We ran r²SCAN+rVV10 on As1 Ca1 Li1 (P63/mmc, No. 194) and found that its net moment is 0.00 μB per atom.

We ran vdW-DF-cx on I1 Nb1 O2 (Ama2, No. 40) and found that its net moment is 0.00 μB per atom.

When As3 In2 Rb3 (P-62m, No. 189) is calculated with r²SCAN+rVV10, the net moment is 0.00 μB per atom.

When I1 Ir1 Po1 (C2/m, No. 12) is calculated with r²SCAN+rVV10, the net moment is 0.00 μB per atom.

We ran r²SCAN on As1 Nb1 O6 Rb2 (C2221, No. 20) and found that its net moment is 0.00 μB per atom.

We ran r²SCAN on Al2 H1 Li1 (P4/nmm, No. 129) and found that its net moment is 0.00 μB per atom.

We ran rev-vdW-DF2 on SnCl3F (P63/m) and found that its net moment is 0.00 μB per atom.

When Au2 Ba1 Ge1 Se4 (I222, No. 23) is calculated with r²SCAN+rVV10, the net moment is 0.00 μB per atom.

When NaNbO2F2 (Pc) is calculated with r²SCAN, the net moment is 0.00 μB per atom.

When Be2 Li1 Pt1 (Fm-3m, No. 225) is calculated with GGA-PBE, the net moment is 0.00 μB per atom.

We ran r²SCAN on Au2 Hf1 (I4/mmm, No. 139) (remark: the magnetic order is undecided) and found that its net moment is 0.06 μB per atom.

When Na9Sn4 (P63/mmc) is calculated with r²SCAN, the net moment is 0.00 μB per atom.

When Bi1 Hg1 Rb1 (P63/mmc, No. 194) is calculated with r²SCAN+rVV10, the net moment is 0.00 μB per atom.

We ran r²SCAN on Al1 Be1 Ir2 (Fm-3m, No. 225) and found that its net moment is 0.00 μB per atom.

When Ag1 I4 O12 Rb1 (C2, No. 5) is calculated with r²SCAN, the net moment is 0.00 μB per atom.

We ran HSE on BaHfN2 (P4/nmm) and found that its net moment is 0.00 μB per atom.

We ran r²SCAN on PaPt2 (I4/mmm) and found that its net moment is 0.00 μB per atom.

When CsSn5 (P6/mmm) is calculated with r²SCAN+rVV10, the net moment is 0.00 μB per atom.

When CaY2PPo2 (P-3m1) is calculated with r²SCAN+rVV10, the net moment is 0.00 μB per atom.

We ran r²SCAN on Br1 N3 Sr2 U1 (P63/mmc, No. 194) and found that its net moment is 0.00 μB per atom.

When Au1 Cl4 Cs2 (Cmmm, No. 65) is calculated with r²SCAN+rVV10, the net moment is 0.00 μB per atom.

When H2 K1 Na1 (I41/amd, No. 141) is calculated with rev-vdW-DF2, the net moment is 0.00 μB per atom.

We ran r²SCAN+rVV10 on Pb2PoSe (P4/mmm) and found that its net moment is 0.00 μB per atom.

We ran GGA-PBEsol on Cl3 Mg1 Tl1 (Pm-3m, No. 221) and found that its net moment is 0.00 μB per atom.

We ran r²SCAN+rVV10 on Li7 Se2 Tl1 (I4/mmm, No. 139) and found that its net moment is 0.00 μB per atom.

We ran r²SCAN+U on Cr1 F4 Li3 (P4/mmm, No. 123) (remark: the magnetic order is undecided) and found that its net moment is 0.03 μB per atom.

When LiTi2Si2 (P4/mbm) is calculated with r²SCAN, the net moment is 0.00 μB per atom.

We ran r²SCAN on B2 Lu1 Os1 (Pnma, No. 62) and found that its net moment is 0.00 μB per atom.

We ran r²SCAN+rVV10 on Cs4HgS2 (P3m1) and found that its net moment is 0.00 μB per atom.

When Au1 Cs2 F1 (Pmmm, No. 47) is calculated with r²SCAN+rVV10, the net moment is 0.00 μB per atom.

We ran vdW-DF-cx on orthorhombic SnSe (Pnma, No. 62) and found that its net moment is 0.00 μB per atom.

We ran r²SCAN on Al1 H1 Sc3 (Pm-3m, No. 221) and found that its net moment is 0.49 μB per atom.